Simulation summary

We ran DFT-HSE06 on vanadium replacing Si complexed with a C self-interstitial in 4H-CSi (4H polytype, charge +1, spin 1, on the quasi-cubic site of Si, about C3v symmetry, nucleus: Si with 4 C at 1.85 to 1.90 Å, 3.21 Å from the atom with the most spin, mean of 6 alike) (remark: the ground state is unsure; the isotropic part lacks core polarization) and found that its ²⁹Si A-tensor principal component of least magnitude is -7.22 MHz, its intermediate-magnitude principal value of the ²⁹Si hyperfine tensor is -7.32 MHz and its ²⁹Si A-tensor eigenvalue of greatest magnitude is -8.59 MHz.